We ran optB88-vdW//rev-vdW-DF2 on the splitting of surface-bound Si2H6 into 2 surface-bound SiH3 fragments on ruthenium(0001) with a pre-existing silicon coverage of 11.8 atoms per nm² (cell cross-section 1.02 nm^2) (remark: not checked against measurements; the surface itself rearranges; the layer rearranges into a lower form than its reference; the layer has a lower arrangement that the search missed) and found that its reaction energy E_rxn, non-interacting separate adsorbates is -1.63 eV. When the reaction Mo(PhEt)2 → C16H19Mo* + H* (by C-H scission; Mo(PhEt)2 = bis(ethylbenzene)molybdenum) at a full inhibitor layer of acetic acid (bound by AcOH → C2H3O* + O* + ½ H2; 3.9 per nm²), less one molecule per cell, on bare Mo(110) slab (simulation cell cross-section 1.54 nm²) is calculated with r2SCAN+rVV10 (remark: not checked against measurements; the inhibitors move aside, over an unknown barrier), the ΔE, separated reactants → adsorbed products is -1.94 eV. We ran optB88-vdW//rev-vdW-DF2 on the reaction Cu(Me-amd)* → Cu(CH3NC(CH3)NCH2)* + H* on Cu(111) (Me-amd: N,N'-dimethylacetamidinate) (remark: this method puts whole depositions too far uphill) and found that its reaction energy E_rxn, non-interacting separate adsorbates is 0.71 eV. We ran HSE06-D3(BJ)//r2SCAN+rVV10 on the reaction [C4H10O3P]H* + Hf(NMe2)4 → [C4H10O3P]Hf(NMe2)3* + HNMe2 (Hf(NMe2)4 = tetrakis(dimethylamido)hafnium) at a full inhibitor layer of butylphosphonic acid (bound by BuPO3H2 + OH* → PC4H10O3* + H2O; 3.4 per nm²) on a-TiO2 with a surface OH coverage of 4.1 per nm² (simulation cell cross-section 1.46 nm²) (remark: not checked against measurements; one patch of a glass that a learned potential made) and found that its ΔE, separated reactants → adsorbed products is -2.05 eV. When breakdown of CCO already adsorbed on platinum (111) into CO* and adsorbed C is calculated with r2SCAN+rVV10//rev-vdW-DF2 (remark: not checked against measurements), the reaction energy E_rxn, non-interacting separate adsorbates is -0.85 eV. We ran RPBE//rev-vdW-DF2 on Ti(NH)Cl2(ads) → TiNCl2(ads) + H(ads) on TiN(100) with mixed N/Ti termination (remark: this method puts whole depositions too far uphill) and found that its reaction energy E_rxn, non-interacting separate adsorbates is 0.68 eV. We ran r2SCAN+rVV10//rev-vdW-DF2 on cyclo[CCHCHCHCH]* → CHCHCHCHC* on Ir(111) (remark: not checked against measurements) and found that its reaction energy E_rxn, non-interacting separate adsorbates is -0.87 eV. We ran optB88-vdW//rev-vdW-DF2 on the reaction Rh(acac)(CO)2* + O* → Rh(CH3C(O)CHC(CH2)O)(CO)2* + OH* on Rh(111) (acac: acetylacetonate) (remark: this method puts whole depositions too far uphill) and found that its reaction energy E_rxn, non-interacting separate adsorbates is -0.11 eV. We ran rev-vdW-DF2 on the reaction Ti(CH3)Cl3* + SiH3* → Ti(CH3)Cl2* + SiH3Cl* on the Si-terminated C54-TiSi2(111) surface (remark: this method puts whole depositions too far uphill; a pose that displaces a surface atom is lower; a pose with a barely broken bond is lower) and found that its reaction energy E_rxn, non-interacting separate adsorbates is 0.61 eV. We ran optB88-vdW//rev-vdW-DF2 on the reaction cyclo[CH(SiH)CHCHCHCH]* → (Cp)* + SiH* on Ru/Si-terminated CsCl-type RuSi(110) (remark: not checked against measurements) and found that its reaction energy E_rxn, non-interacting separate adsorbates is 0.51 eV. We ran RPBE//r2SCAN+rVV10 on the reaction Cl* + H* → HCl(g) (recombinative desorption) at neighbouring atoms of two dimers in one row (Ge-Cl and Ge-H) on otherwise clean Ge(001)-2×1 with one Sb atom at the other end of the first atom's dimer (periodic surface cell, 2.56 nm²) (remark: not checked against measurements) and found that its ΔE_rxn (separated products) is 1.39 eV. When the reaction [C6H4N3]* + MoO2Cl2 → Cl* + [C6H4N3]MoO2Cl at a full inhibitor layer of benzotriazole (bound by benzotriazole + NH2* → C6H4N3* + NH3; 3.4 per nm²) on amorphous Si3N4 surface with 4.3 NH2 nm⁻² and 4.3 NH nm⁻² (simulation cell cross-section 1.16 nm²) is calculated with rev-vdW-DF2//r2SCAN+rVV10 (remark: not checked against measurements; its edge-sharing tetrahedra may be unusually reactive; one patch of a glass that a learned potential made; the slab has a lower form), the ΔE, separated reactants → adsorbed products is 0.45 eV and the overall energy change of reaction from isolated reactants to isolated products is 0.82 eV.